DFT (PBEsol) predicts that the (10-10) surface of LaScO3 (space group P63/mmc) (9.7 Å film) has a mean nearest-neighbour distance of 2.102 Å, a film thickness (nucleus to nucleus) of 8.561 Å and a shortest interatomic distance d$_{min}$ of 1.963 Å.